[PBEsol ΔSCF on r2SCAN+rVV10 geometries] clean (110)-oriented RuAl surface, surface Ru atom (bonded to 6 Al and 4 Ru, and to I of the adsorbate; 0.1 Å above the adsorbate-free surface's top heavy atom; one of 2 alike) beside intact adsorbed SiH2I2, coverage 1.00 × 10¹⁴ cm⁻² (remark: its lab check passed, but had no case like this; at best metastable, as a reacted form is lower): ΔBE(Ru 3d5/2) vs. the substrate peak = 0.11 eV